Relaxed structures from a DFT study of Cu substituting for Si at the Σ5 (210)[001] symmetric tilt grain boundary in fluorite NiSi2

They can include metastable forms and reference structures, such as a clean host or a free molecule. Learned potentials proposed many of the starting structures, and made any amorphous part.

A periodic cell (CuNi84Si167), relaxed in r2SCAN with the first 42 atoms held:
252
Lattice="10.7722 0 0 5.3861 12.0437 0 0 0 25.7388" pbc="T T T"
Si 12.147 4.046 0.102
Si 4.014 4.057 0.12
Ni 2.696 5.966 0.09
Si 9.455 10.068 0.102
Si 12.093 10.079 0.12
Ni 10.775 11.988 0.09
Si 9.263 4.115 0.163
Si 6.57 10.136 0.163
Si 6.797 3.93 0.279
Si 14.876 9.952 0.279
Ni 10.621 0.058 0.409
Ni 7.928 6.08 0.409
Si 1.195 1.73 1.262
Si 4.316 1.717 1.298
Si 9.155 1.817 1.287
Si 12.395 7.739 1.298
Si 6.462 7.84 1.287
Si 9.274 7.751 1.262
Ni 6.696 1.787 1.36
Ni 4.003 7.809 1.36
Ni 10.716 3.628 1.915
Ni 8.023 9.65 1.915
Ni 5.268 3.761 1.99
Ni 13.347 9.783 1.99
Si 3.988 5.501 23.761
Si 6.817 5.533 23.784
Si 9.336 5.643 23.813
Si 12.13 5.596 23.805
Si 12.068 11.523 23.761
Si 9.437 11.618 23.805
Si 14.896 11.555 23.784
Si 6.643 11.665 23.813
Ni 5.478 3.757 24.126
Ni 10.667 3.772 24.136
Ni 7.974 9.794 24.136
Ni 13.557 9.779 24.126
Si 9.615 1.795 24.716
Si 6.922 7.817 24.716
Si 6.573 1.77 24.83
Si 3.88 7.792 24.83
Si 2.765 2.062 25.245
Si 10.844 8.084 25.245
Si 12.137 5.444 2.304
Si 3.982 5.639 2.288
Si 9.445 11.465 2.309
Si 12.064 11.664 2.291
Si 6.721 5.473 2.426
Si 9.371 5.471 2.362
Si 6.678 11.492 2.362
Si 14.799 11.497 2.423
Ni 2.698 1.208 3.017
Ni 10.779 7.229 3.013
Ni 8.153 1.22 3.221
Ni 5.454 7.239 3.22
Si 6.716 2.994 3.599
Si 12.108 3.006 3.649
Si 9.424 9.034 3.635
Si 14.793 9.016 3.598
Si 4.008 3.027 3.692
Si 9.452 3.02 3.743
Si 6.752 9.044 3.724
Si 12.084 9.05 3.69
Ni 2.651 4.863 4.139
Ni 10.737 10.889 4.145
Ni 8.103 4.839 4.205
Ni 5.405 10.863 4.203
Si 1.383 0.587 4.841
Si 4.024 0.606 4.834
Si 9.463 6.609 4.84
Si 12.102 6.627 4.83
Si 6.728 0.582 4.875
Si 9.459 0.581 4.906
Si 4.023 6.601 4.869
Si 6.772 6.601 4.896
Ni 5.38 2.379 5.483
Ni 10.831 2.38 5.507
Ni 8.142 8.413 5.469
Ni 13.449 8.406 5.483
Si 4.028 4.213 5.974
Si 6.743 4.184 6.003
Si 9.452 4.209 6.032
Si 12.147 4.221 6.003
Si 6.759 10.219 6.01
Si 9.456 10.239 6.004
Si 12.104 10.242 5.988
Si 14.807 10.214 5.995
Ni 10.797 5.99 6.639
Ni 8.104 12.009 6.644
Ni 5.378 5.962 6.652
Ni 13.458 11.996 6.672
Si 6.728 7.776 7.203
Si 9.463 7.786 7.244
Si 9.442 1.739 7.259
Si 1.382 1.753 7.269
Si 4.071 1.757 7.293
Si 6.735 1.759 7.284
Si 4.041 7.771 7.27
Si 12.133 7.785 7.292
Ni 2.724 3.589 7.754
Ni 8.106 3.571 7.769
Ni 5.395 9.599 7.75
Ni 10.788 9.62 7.775
Si 12.135 5.37 8.433
Si 6.761 11.371 8.429
Si 4.07 5.344 8.485
Si 6.733 5.333 8.452
Si 9.453 5.39 8.495
Si 9.434 11.378 8.454
Si 12.157 11.367 8.501
Si 14.812 11.354 8.461
Ni 8.052 7.163 8.921
Ni 10.793 1.092 9.03
Ni 5.407 1.113 9.087
Ni 13.488 7.138 9.07
Si 1.371 2.948 9.55
Si 6.755 8.938 9.532
Si 6.777 2.945 9.645
Si 9.474 2.934 9.55
Si 4.043 2.969 9.634
Si 9.413 8.915 9.598
Si 4.082 8.954 9.642
Si 12.146 9.003 9.618
Ni 5.414 4.719 10.249
Ni 10.848 4.699 10.217
Ni 8.083 10.76 10.244
Ni 13.523 10.748 10.263
Si 6.859 6.423 10.848
Si 6.74 0.435 10.94
Si 9.523 0.398 10.943
Si 1.272 0.483 10.913
Si 4.105 0.498 10.9
Si 4.017 6.443 10.926
Si 12.1 6.545 10.871
Cu 9.228 6.492 10.995
Ni 2.627 2.24 11.259
Ni 8.192 2.265 11.272
Ni 5.493 8.257 11.27
Ni 10.779 8.381 11.261
Si 9.22 4.306 11.807
Si 6.54 10.232 11.845
Si 12.291 4.237 11.945
Si 9.598 10.261 11.95
Si 5.323 3.973 12.362
Si 13.365 9.969 12.364
Ni 5.388 0.06 12.987
Si 4.083 1.969 12.99
Si 6.71 1.982 12.971
Si 9.582 1.967 13.033
Ni 13.473 6.054 12.952
Si 6.885 7.897 13.037
Si 4.005 7.992 12.965
Si 12.16 7.952 12.998
Si 1.304 2.08 13.14
Si 9.413 8.044 13.093
Ni 5.516 12.017 13.248
Ni 8.229 5.984 13.423
Si 6.87 4.288 14.146
Si 6.998 10.195 14.144
Si 14.953 10.326 14.12
Si 9.672 4.207 14.158
Ni 12.153 4.225 14.219
Si 3.771 4.293 14.164
Ni 9.454 10.214 14.21
Si 11.845 10.315 14.169
Ni 8.124 2.388 14.795
Ni 5.418 8.424 14.789
Ni 2.815 2.25 14.857
Ni 10.905 8.273 14.861
Si 4.097 0.361 15.147
Si 6.71 0.571 15.175
Si 9.478 0.553 15.22
Si 12.177 6.388 15.161
Si 4.015 6.595 15.175
Si 6.776 6.579 15.249
Si 1.357 0.538 15.279
Si 9.454 6.583 15.333
Ni 5.37 4.81 15.891
Ni 13.458 10.838 15.887
Ni 10.709 4.792 16.093
Ni 8.005 10.813 16.074
Si 1.37 3.019 16.467
Si 6.731 3.009 16.518
Si 9.443 9.037 16.456
Si 14.809 9.037 16.52
Si 4.065 2.988 16.564
Si 9.401 3 16.602
Si 6.7 9.019 16.604
Si 12.156 9.014 16.563
Ni 5.415 1.148 17.01
Ni 13.5 7.17 17.017
Ni 10.755 1.175 17.06
Ni 8.052 7.204 17.088
Si 4.052 5.41 17.707
Si 6.695 5.431 17.707
Si 12.127 5.433 17.748
Si 12.134 11.436 17.699
Si 9.425 11.455 17.735
Si 14.776 11.455 17.702
Si 9.389 5.439 17.769
Si 6.7 11.458 17.764
Ni 10.781 9.658 18.348
Ni 2.704 3.631 18.361
Ni 8.016 3.636 18.368
Ni 5.323 9.661 18.372
Si 1.337 1.83 18.861
Si 4.054 1.797 18.855
Si 6.7 1.793 18.866
Si 9.403 1.817 18.872
Si 4.011 7.817 18.868
Si 6.705 7.843 18.886
Si 12.131 7.823 18.854
Si 9.416 7.858 18.872
Ni 8.059 0.029 19.508
Ni 2.694 0.051 19.536
Ni 5.366 6.049 19.513
Ni 10.771 6.076 19.539
Si 6.703 4.263 20.138
Si 9.408 4.285 20.116
Si 12.117 4.267 20.147
Si 6.716 10.308 20.116
Si 9.425 10.288 20.143
Si 14.781 10.287 20.138
Si 4.02 4.25 20.162
Si 12.098 10.274 20.156
Ni 5.371 2.417 20.641
Ni 10.745 2.449 20.624
Ni 13.449 8.441 20.64
Ni 8.053 8.475 20.632
Si 6.727 0.642 21.308
Si 1.348 0.698 21.331
Si 9.399 0.66 21.297
Si 4.032 6.665 21.31
Si 6.708 6.682 21.299
Si 9.426 6.721 21.334
Si 4.004 0.672 21.365
Si 12.083 6.695 21.367
Ni 2.676 4.902 21.95
Ni 8.072 4.924 21.901
Ni 5.378 10.947 21.901
Ni 10.756 10.924 21.947
Si 6.742 3.055 22.425
Si 9.397 3.096 22.409
Si 6.702 9.12 22.412
Si 14.821 9.078 22.424
Si 4.041 3.049 22.509
Si 12.077 3.085 22.506
Si 9.385 9.109 22.509
Si 12.12 9.072 22.509
Ni 2.654 1.309 23.134
Ni 8.07 1.268 23.111
Ni 5.377 7.29 23.111
Ni 10.733 7.331 23.135

A periodic cell (CuNi84Si167), relaxed in r2SCAN with the first 42 atoms held:
252
Lattice="10.7722 0 0 5.3861 12.0437 0 0 0 25.7388" pbc="T T T"
Si 12.147 4.046 0.102
Si 4.014 4.057 0.12
Ni 2.696 5.966 0.09
Si 9.455 10.068 0.102
Si 12.093 10.079 0.12
Ni 10.775 11.988 0.09
Si 9.263 4.115 0.163
Si 6.57 10.136 0.163
Si 6.797 3.93 0.279
Si 14.876 9.952 0.279
Ni 10.621 0.058 0.409
Ni 7.928 6.08 0.409
Si 1.195 1.73 1.262
Si 4.316 1.717 1.298
Si 9.155 1.817 1.287
Si 12.395 7.739 1.298
Si 6.462 7.84 1.287
Si 9.274 7.751 1.262
Ni 6.696 1.787 1.36
Ni 4.003 7.809 1.36
Ni 10.716 3.628 1.915
Ni 8.023 9.65 1.915
Ni 5.268 3.761 1.99
Ni 13.347 9.783 1.99
Si 3.988 5.501 23.761
Si 6.817 5.533 23.784
Si 9.336 5.643 23.813
Si 12.13 5.596 23.805
Si 12.068 11.523 23.761
Si 9.437 11.618 23.805
Si 14.896 11.555 23.784
Si 6.643 11.665 23.813
Ni 5.478 3.757 24.126
Ni 10.667 3.772 24.136
Ni 7.974 9.794 24.136
Ni 13.557 9.779 24.126
Si 9.615 1.795 24.716
Si 6.922 7.817 24.716
Si 6.573 1.77 24.83
Si 3.88 7.792 24.83
Si 2.765 2.062 25.245
Si 10.844 8.084 25.245
Si 12.14 5.445 2.309
Si 3.984 5.641 2.292
Si 9.446 11.467 2.305
Si 12.063 11.663 2.29
Si 6.72 5.473 2.425
Si 9.371 5.472 2.36
Si 6.679 11.496 2.357
Si 14.799 11.496 2.421
Ni 2.7 1.21 3.015
Ni 10.777 7.231 3.013
Ni 8.151 1.219 3.221
Ni 5.459 7.24 3.224
Si 6.714 2.994 3.599
Si 12.113 3.009 3.65
Si 9.418 9.03 3.648
Si 14.794 9.016 3.594
Si 4.01 3.03 3.694
Si 9.453 3.016 3.738
Si 6.759 9.04 3.737
Si 12.087 9.05 3.69
Ni 2.657 4.868 4.149
Ni 10.735 10.89 4.143
Ni 8.1 4.837 4.199
Ni 5.407 10.865 4.193
Si 1.384 0.586 4.836
Si 4.024 0.609 4.833
Si 9.46 6.607 4.833
Si 12.1 6.629 4.83
Si 6.727 0.582 4.874
Si 9.463 0.58 4.903
Si 4.039 6.6 4.88
Si 6.771 6.598 4.905
Ni 5.377 2.383 5.486
Ni 10.836 2.38 5.506
Ni 8.142 8.401 5.503
Ni 13.455 8.404 5.48
Si 4.031 4.218 5.991
Si 6.746 4.184 6.003
Si 9.449 4.199 6.012
Si 12.149 4.223 6.005
Si 6.758 10.224 6.003
Si 9.455 10.244 5.999
Si 12.106 10.241 5.983
Si 14.818 10.21 5.988
Ni 10.787 5.991 6.634
Ni 8.1 12.012 6.641
Ni 5.399 5.961 6.677
Ni 13.464 11.991 6.669
Si 9.446 1.732 7.255
Si 1.381 1.753 7.275
Si 4.059 1.769 7.292
Si 6.734 1.756 7.281
Si 4.046 7.768 7.266
Si 6.755 7.755 7.257
Si 9.457 7.779 7.275
Si 12.134 7.787 7.28
Ni 5.408 9.592 7.742
Ni 2.715 3.6 7.775
Ni 8.108 3.568 7.765
Ni 10.791 9.627 7.768
Si 9.454 5.359 8.433
Si 12.125 5.371 8.431
Si 6.76 11.37 8.431
Si 9.433 11.399 8.442
Si 4.087 5.344 8.505
Si 6.742 5.332 8.496
Si 14.811 11.347 8.461
Si 12.146 11.38 8.492
Ni 10.79 1.087 9.041
Ni 5.396 1.128 9.083
Ni 8.102 7.125 9.051
Ni 13.48 7.131 9.055
Si 9.461 2.914 9.545
Si 6.747 8.933 9.541
Si 6.775 2.944 9.649
Si 1.347 2.953 9.558
Si 4.051 8.972 9.603
Si 9.434 8.983 9.563
Si 12.132 8.99 9.62
Si 4.043 2.98 9.654
Ni 10.792 4.741 10.233
Ni 8.09 10.76 10.237
Ni 5.438 4.727 10.28
Ni 13.489 10.749 10.253
Si 6.714 0.428 10.934
Si 1.27 0.454 10.938
Si 4.087 0.505 10.895
Si 4.035 6.452 10.928
Si 9.35 6.505 10.935
Si 12.189 6.524 10.878
Si 9.52 0.369 10.955
Si 6.817 6.492 11.018
Ni 5.408 8.3 11.21
Ni 10.726 8.272 11.243
Ni 2.604 2.248 11.262
Ni 8.186 2.239 11.271
Si 9.248 4.215 11.838
Si 6.566 10.155 11.856
Si 9.581 10.227 11.943
Si 12.272 4.235 11.957
Si 5.327 3.969 12.384
Si 13.396 9.964 12.354
Ni 5.365 0.025 12.957
Si 9.594 1.908 13.032
Si 4.075 1.962 12.989
Si 6.696 1.97 12.969
Ni 13.466 6.06 12.951
Si 4.049 7.977 12.976
Si 12.171 7.968 12.994
Si 1.278 2.077 13.146
Cu 6.958 7.969 13.061
Si 9.447 8.028 13.143
Ni 8.342 5.936 13.232
Ni 5.549 11.959 13.206
Si 6.912 4.329 14.122
Si 14.928 10.33 14.132
Si 9.708 4.197 14.156
Ni 12.162 4.223 14.225
Si 3.767 4.299 14.174
Si 6.882 10.157 14.202
Ni 9.414 10.178 14.199
Si 11.837 10.311 14.162
Ni 8.13 2.389 14.775
Ni 2.807 2.236 14.854
Ni 10.925 8.267 14.869
Ni 5.325 8.451 14.85
Si 4.085 0.344 15.134
Si 6.801 6.649 15.134
Si 9.474 0.548 15.22
Si 6.693 0.58 15.167
Si 12.194 6.381 15.171
Si 4.019 6.596 15.199
Si 1.347 0.521 15.268
Si 9.458 6.552 15.294
Ni 5.387 4.819 15.87
Ni 13.434 10.857 15.889
Ni 10.714 4.782 16.096
Ni 7.995 10.81 16.072
Si 1.375 3.011 16.47
Si 6.733 3.016 16.501
Si 9.443 9.038 16.452
Si 4.066 2.999 16.551
Si 9.398 2.993 16.599
Si 6.681 9.009 16.607
Si 12.153 9.017 16.574
Si 14.771 9.044 16.557
Ni 5.403 1.154 16.999
Ni 8.058 7.199 17.045
Ni 13.483 7.161 17.042
Ni 10.753 1.167 17.056
Si 4.066 5.413 17.696
Si 6.696 5.44 17.679
Si 12.121 11.447 17.704
Si 9.417 11.456 17.73
Si 14.77 11.454 17.707
Si 9.389 5.438 17.764
Si 12.117 5.428 17.758
Si 6.698 11.452 17.769
Ni 2.71 3.636 18.356
Ni 8.014 3.635 18.359
Ni 5.319 9.662 18.385
Ni 10.777 9.662 18.352
Si 4.052 1.799 18.849
Si 1.339 1.829 18.857
Si 6.695 1.796 18.858
Si 9.401 1.817 18.869
Si 4.009 7.813 18.877
Si 6.711 7.837 18.87
Si 12.119 7.821 18.866
Si 9.409 7.855 18.852
Ni 8.054 0.031 19.509
Ni 2.693 0.053 19.537
Ni 5.373 6.048 19.507
Ni 10.758 6.074 19.545
Si 6.705 4.263 20.13
Si 9.401 4.282 20.114
Si 12.118 4.27 20.143
Si 6.715 10.309 20.121
Si 9.424 10.289 20.144
Si 14.776 10.289 20.145
Si 4.022 4.252 20.159
Si 12.094 10.274 20.159
Ni 5.371 2.417 20.638
Ni 10.746 2.45 20.618
Ni 13.445 8.44 20.644
Ni 8.053 8.472 20.623
Si 6.725 0.644 21.309
Si 1.348 0.699 21.331
Si 9.399 0.662 21.296
Si 4.034 6.663 21.305
Si 6.709 6.68 21.296
Si 9.422 6.719 21.337
Si 4.004 0.673 21.364
Si 12.078 6.694 21.367
Ni 2.676 4.904 21.948
Ni 8.069 4.921 21.903
Ni 5.377 10.949 21.905
Ni 10.755 10.924 21.95
Si 6.74 3.054 22.423
Si 9.398 3.097 22.408
Si 6.703 9.119 22.409
Si 14.82 9.077 22.427
Si 4.041 3.051 22.506
Si 12.077 3.086 22.504
Si 9.383 9.107 22.505
Si 12.118 9.072 22.512
Ni 2.654 1.31 23.134
Ni 8.07 1.269 23.11
Ni 5.377 7.29 23.109
Ni 10.732 7.331 23.136

A periodic cell (CuNi84Si167), relaxed in r2SCAN with the first 42 atoms held:
252
Lattice="10.7722 0 0 5.3861 12.0437 0 0 0 25.7388" pbc="T T T"
Si 12.147 4.046 0.102
Si 4.014 4.057 0.12
Ni 2.696 5.966 0.09
Si 9.455 10.068 0.102
Si 12.093 10.079 0.12
Ni 10.775 11.988 0.09
Si 9.263 4.115 0.163
Si 6.57 10.136 0.163
Si 6.797 3.93 0.279
Si 14.876 9.952 0.279
Ni 10.621 0.058 0.409
Ni 7.928 6.08 0.409
Si 1.195 1.73 1.262
Si 4.316 1.717 1.298
Si 9.155 1.817 1.287
Si 12.395 7.739 1.298
Si 6.462 7.84 1.287
Si 9.274 7.751 1.262
Ni 6.696 1.787 1.36
Ni 4.003 7.809 1.36
Ni 10.716 3.628 1.915
Ni 8.023 9.65 1.915
Ni 5.268 3.761 1.99
Ni 13.347 9.783 1.99
Si 3.988 5.501 23.761
Si 6.817 5.533 23.784
Si 9.336 5.643 23.813
Si 12.13 5.596 23.805
Si 12.068 11.523 23.761
Si 9.437 11.618 23.805
Si 14.896 11.555 23.784
Si 6.643 11.665 23.813
Ni 5.478 3.757 24.126
Ni 10.667 3.772 24.136
Ni 7.974 9.794 24.136
Ni 13.557 9.779 24.126
Si 9.615 1.795 24.716
Si 6.922 7.817 24.716
Si 6.573 1.77 24.83
Si 3.88 7.792 24.83
Si 2.765 2.062 25.245
Si 10.844 8.084 25.245
Si 12.138 5.446 2.307
Si 3.983 5.642 2.292
Si 9.444 11.467 2.306
Si 12.061 11.663 2.292
Si 6.718 5.475 2.425
Si 9.369 5.473 2.361
Si 6.678 11.495 2.358
Si 14.797 11.497 2.423
Ni 2.698 1.211 3.013
Ni 10.777 7.232 3.015
Ni 8.148 1.222 3.222
Ni 5.456 7.241 3.224
Si 6.711 2.997 3.6
Si 12.111 3.011 3.648
Si 9.418 9.032 3.647
Si 14.792 9.018 3.599
Si 4.005 3.032 3.692
Si 9.448 3.021 3.737
Si 6.756 9.042 3.735
Si 12.085 9.053 3.693
Ni 2.655 4.87 4.144
Ni 10.731 10.891 4.146
Ni 8.097 4.845 4.203
Ni 5.407 10.866 4.196
Si 1.38 0.591 4.835
Si 4.019 0.611 4.832
Si 9.461 6.613 4.837
Si 12.103 6.633 4.832
Si 6.721 0.585 4.876
Si 9.46 0.581 4.902
Si 4.03 6.606 4.881
Si 6.763 6.604 4.91
Ni 5.367 2.388 5.484
Ni 10.831 2.385 5.503
Ni 8.138 8.407 5.501
Ni 13.452 8.41 5.485
Si 4.019 4.224 5.994
Si 6.729 4.192 5.998
Si 9.449 4.206 6.011
Si 12.147 4.228 6.002
Si 6.755 10.228 6.007
Si 9.45 10.25 6.003
Si 12.102 10.242 5.988
Si 14.817 10.211 5.996
Ni 10.796 5.997 6.639
Ni 8.096 12.022 6.641
Ni 5.374 5.97 6.68
Ni 13.461 11.99 6.665
Si 9.435 1.734 7.248
Si 6.743 7.759 7.248
Si 1.373 1.763 7.272
Si 4.055 1.779 7.296
Si 6.73 1.756 7.272
Si 4.031 7.78 7.29
Si 9.46 7.784 7.265
Si 12.139 7.799 7.297
Ni 2.704 3.612 7.78
Ni 8.094 3.57 7.75
Ni 5.407 9.595 7.754
Ni 10.786 9.631 7.775
Si 9.442 5.357 8.414
Si 12.12 5.386 8.45
Si 6.757 11.384 8.428
Si 9.441 11.415 8.435
Si 6.723 5.326 8.471
Si 4.064 5.37 8.534
Si 14.803 11.338 8.464
Si 12.156 11.373 8.499
Ni 10.775 1.095 9.032
Ni 8.094 7.118 9.018
Ni 5.411 1.134 9.076
Ni 13.466 7.153 9.089
Si 9.436 2.913 9.534
Si 6.787 8.966 9.52
Si 1.331 2.964 9.555
Si 4.038 2.983 9.648
Si 6.767 2.952 9.645
Si 9.424 8.985 9.558
Si 4.089 8.948 9.681
Si 12.112 8.994 9.66
Ni 10.748 4.737 10.224
Ni 8.113 10.792 10.229
Ni 5.416 4.733 10.277
Ni 13.5 10.733 10.263
Si 6.721 0.422 10.937
Si 9.505 0.372 10.949
Si 1.252 0.474 10.912
Si 4.104 0.523 10.889
Si 6.829 6.398 10.944
Si 9.341 6.506 10.904
Si 12.152 6.518 10.895
Si 4.027 6.543 11.018
Ni 2.596 2.24 11.246
Ni 5.584 8.3 11.234
Ni 8.178 2.244 11.27
Ni 10.672 8.274 11.27
Si 9.226 4.217 11.85
Si 12.211 4.194 11.945
Si 6.597 10.251 11.862
Si 9.579 10.267 11.96
Si 5.275 3.973 12.378
Si 13.434 9.912 12.355
Ni 13.34 5.93 12.903
Ni 5.365 0.062 12.969
Si 9.568 1.896 13.04
Si 4.055 1.968 12.987
Si 6.691 1.979 12.967
Cu 3.929 7.958 13.041
Si 12.205 7.951 12.986
Si 1.298 2.053 13.147
Si 6.84 7.896 13.052
Si 9.341 8.097 13.149
Ni 8.22 5.951 13.271
Ni 5.521 12.006 13.276
Si 6.864 4.291 14.128
Si 14.994 10.223 14.1
Si 11.85 10.313 14.117
Si 9.667 4.184 14.17
Ni 12.114 4.17 14.241
Si 3.733 4.303 14.182
Si 6.983 10.235 14.187
Ni 9.453 10.249 14.228
Ni 8.119 2.38 14.786
Ni 10.888 8.268 14.837
Ni 2.809 2.24 14.864
Ni 5.549 8.448 14.855
Si 12.183 6.377 15.121
Si 4.024 6.658 15.094
Si 4.105 0.378 15.16
Si 9.477 0.511 15.208
Si 6.713 0.553 15.167
Si 1.358 0.531 15.302
Si 6.796 6.563 15.256
Si 9.438 6.563 15.296
Ni 5.368 4.815 15.877
Ni 13.464 10.812 15.862
Ni 10.687 4.795 16.093
Ni 8.036 10.834 16.105
Si 1.354 3.015 16.462
Si 6.734 3.014 16.516
Si 4.062 9.017 16.503
Si 9.458 9.038 16.459
Si 12.155 9 16.538
Si 4.075 2.987 16.557
Si 9.39 2.988 16.603
Si 6.75 9.03 16.645
Ni 5.436 1.15 17.013
Ni 13.499 7.162 16.995
Ni 10.743 1.166 17.061
Ni 8.083 7.188 17.092
Si 4.053 5.415 17.684
Si 6.696 5.429 17.701
Si 12.125 5.433 17.735
Si 12.146 11.422 17.685
Si 14.773 11.437 17.692
Si 9.4 5.432 17.785
Si 6.701 11.459 17.775
Si 9.447 11.464 17.753
Ni 2.705 3.628 18.347
Ni 10.792 9.653 18.349
Ni 8.018 3.634 18.372
Ni 5.327 9.659 18.381
Si 12.143 7.818 18.84
Si 1.335 1.828 18.858
Si 4.058 1.797 18.851
Si 6.708 1.792 18.869
Si 9.4 1.81 18.874
Si 4.008 7.814 18.856
Si 6.713 7.836 18.883
Si 9.434 7.85 18.874
Ni 8.06 0.02 19.504
Ni 2.696 0.054 19.544
Ni 5.364 6.047 19.505
Ni 10.789 6.071 19.548
Si 6.702 4.262 20.136
Si 9.414 4.285 20.116
Si 12.125 4.262 20.144
Si 6.719 10.307 20.123
Si 9.431 10.286 20.141
Si 14.784 10.283 20.141
Si 4.019 4.25 20.153
Si 12.101 10.269 20.156
Ni 5.37 2.417 20.639
Ni 10.747 2.447 20.622
Ni 13.452 8.436 20.638
Ni 8.058 8.472 20.629
Si 6.727 0.639 21.303
Si 1.35 0.698 21.335
Si 9.401 0.656 21.294
Si 4.034 6.662 21.305
Si 6.708 6.681 21.295
Si 9.433 6.719 21.333
Si 4.005 0.673 21.369
Si 12.09 6.693 21.371
Ni 2.681 4.898 21.95
Ni 8.073 4.925 21.898
Ni 5.38 10.947 21.906
Ni 10.757 10.923 21.948
Si 6.742 3.056 22.423
Si 9.397 3.096 22.408
Si 6.705 9.118 22.41
Si 14.821 9.077 22.424
Si 4.043 3.048 22.508
Si 12.078 3.084 22.505
Si 9.386 9.107 22.509
Si 12.122 9.07 22.506
Ni 2.654 1.309 23.137
Ni 8.07 1.268 23.107
Ni 5.377 7.29 23.109
Ni 10.734 7.331 23.136
